First-principles data

RPBE predicts that Ti at the coincidence interface of Cu(111) with Ti(0001) (A = 0.66 nm² per solute, coincidence lattice of 4:3 surface meshes, azimuthal rotation 30°, Ti strained by -0.6% and -0.6%) (remark: the same calculation in r2SCAN missed its lab check; an idealized interface, with no sites tried inside the Ti; the conductor would break within itself first) has a Rice-Wang change in the work of separation per solute atom (negative if embrittling) (solute on the Ti fracture surface) of 0.84 eV. r²SCAN predicts that Pb at the Σ7 (321)[-111] symmetric tilt grain boundary in fcc Al (one solute atom per 1.19 nm²) (remark: only its sign was checked against measurements) has a Rice-Wang change in the work of separation per solute atom (negative if embrittling) (solute left where the cleavage finds it) of -0.77 eV and a change in the work of separation per area (solute left where the cleavage finds it) of -0.10 J/m². r²SCAN predicts that hcp Ru Σ7 (21-30)[0001] symmetrical tilt grain boundary with W impurity (one solute per 0.61 nm² of boundary area) (remark: only its sign was checked against measurements; the host has moments that may be an artifact) has a Rice-Wang change in the work of separation per solute atom (negative if embrittling) (solute left where the cleavage finds it) of 0.50 eV and a change in the work of separation per area (solute left where the cleavage finds it) of 0.13 J/m². GGA-PBEsol predicts that Cu substituting for Sc at the Σ5 (310)[001] symmetric tilt grain boundary in L1_2-Al3Sc (one solute per 1.06 nm² of boundary area) (remark: not checked against measurements) has a Rice-Wang change in the work of separation per solute atom (negative if embrittling) (solute at its most stable site on either fracture surface) of -0.59 eV. RPBE gives the Al_Ti substitutional defect at the (011) twin boundary in C54-type TiSi2 (1 solute atom per 1.13 nm², axes chosen with a < b < c) (remark: not checked against measurements; the fracture surfaces are metastable) a Rice-Wang change in the work of separation per solute atom (negative if embrittling) (solute at its most stable site on either fracture surface) of -1.82 eV. r²SCAN gives Mn substituting for Ni at the (101) twin boundary in MnP-type NiSi (one solute atom per 1.01 nm²) (remark: not checked against measurements; the fracture surfaces are metastable) a Rice-Wang change in the work of separation per solute atom (negative if embrittling) (solute left where the cleavage finds it) of -0.59 eV, a change in the work of separation per area (solute left where the cleavage finds it) of -0.09 J/m² and a free-surface segregation energy from a substitutional site in bulk NiSi (negative if bound) (solute left where the cleavage finds it) of -0.63 eV. GGA-PBEsol gives interstitial H at the Σ3 (111)[1-10] symmetric tilt grain boundary in CsCl-type IrAl (one solute atom per 0.62 nm²) (remark: not checked against measurements; the fracture surfaces are metastable) a Rice-Wang change in the work of separation per solute atom (negative if embrittling) (solute at its most stable site on either fracture surface) of -0.92 eV. r²SCAN predicts that P segregated at the Σ3 (112)[1-10] symmetric tilt grain boundary in fcc Cu (one solute per 0.63 nm² of boundary area) (remark: only its sign was checked against measurements) has a Rice-Wang change in the work of separation per solute atom (negative if embrittling) (solute at its most stable site on either fracture surface) of -1.01 eV and a change in the work of separation per area (solute at its most stable site on either fracture surface) of -0.26 J/m². GGA-PBEsol predicts that N at the coincidence boundary between Mo (110) and Ru (0001) (A = 1.05 nm² per solute, coincidence lattice of 15:16 surface meshes, azimuthal rotation 24.7°, Ru strained by 3% and 0.9%) (remark: the same calculation in r2SCAN missed its lab check; an idealized interface, with no sites tried inside the Ru) has a Rice-Wang change in the work of separation per solute atom (negative if embrittling) (solute on the Mo fracture surface) of -1.54 eV. GGA-PBEsol gives Mn solute at the Σ9(114)[1-10] STGB in fcc Rh (one solute per 1.23 nm² of boundary area) (remark: only its sign in r2SCAN was checked against measurements; the fracture surfaces are metastable) a Rice-Wang change in the work of separation per solute atom (negative if embrittling) (solute at its most stable site on either fracture surface) of -0.08 eV. GGA-PBEsol gives F in an interstitial site of the (112) symmetric tilt grain boundary about [1-10] in θ-CuAl2 (one solute per 0.83 nm² of boundary area) (remark: not checked against measurements; the fracture surfaces are metastable) a Rice-Wang change in the work of separation per solute atom (negative if embrittling) (solute at its most stable site on either fracture surface) of -1.47 eV. GGA-PBEsol gives interstitial H at the metastable form of the coincidence interface of tetragonal MoSi2(110) with O-terminated α-quartz SiO2(0001) (one solute atom per 1.59 nm², matched at 9:7 surface cells, rotated by 19°, SiO2 strained by 4.4% and 4%) (remark: the same calculation in r2SCAN missed its lab check; an idealized interface, with no sites tried inside the SiO2; the partner has distorted; the clean interface may be only metastable; the fracture surfaces are metastable; the conductor would break within itself first; the bare oxygen-rich face may have a lower form) a Rice-Wang change in the work of separation per solute atom (negative if embrittling) (solute on the MoSi2 fracture surface) of -0.08 eV. GGA-PBEsol predicts that Ru at the Σ7 (321)[-111] symmetric tilt grain boundary in bcc Mo (one solute atom per 0.93 nm²) (remark: only its sign in r2SCAN was checked against measurements) has a Rice-Wang change in the work of separation per solute atom (negative if embrittling) (solute at its most stable site on either fracture surface) of 0.13 eV. GGA-PBEsol predicts that C at the coincidence interface of Ru(0001) with Ti(0001) (one solute atom per 1.01 nm², matched at 16:13 surface cells, rotated by 13.9°, Ti strained by 2.2% and 2.2%) (remark: the same calculation in r2SCAN missed its lab check; an idealized interface, with no sites tried inside the Ti; a lower, rearranged form isn't counted; the conductor would break within itself first) has a Rice-Wang change in the work of separation per solute atom (negative if embrittling) (solute on the Ru fracture surface) of 0.47 eV. r²SCAN gives Si substituting for Al at the Σ3 (112)[1-10] symmetric tilt grain boundary in RhAl with the CsCl structure (one solute per 0.87 nm² of boundary area) (remark: not checked against measurements) a Rice-Wang change in the work of separation per solute atom (negative if embrittling) (solute at its most stable site on either fracture surface) of -0.64 eV, a change in the work of separation per area (solute at its most stable site on either fracture surface) of -0.12 J/m² and a free-surface segregation energy from a substitutional site in bulk RhAl (negative if bound) (solute at its most stable site on either fracture surface) of -1.00 eV. RPBE gives Si segregated at the Σ5 (210)[001] symmetric tilt grain boundary in bcc W (one solute per 0.90 nm² of boundary area) (remark: only its sign in r2SCAN was checked against measurements) a Rice-Wang change in the work of separation per solute atom (negative if embrittling) (solute at its most stable site on either fracture surface) of -0.57 eV.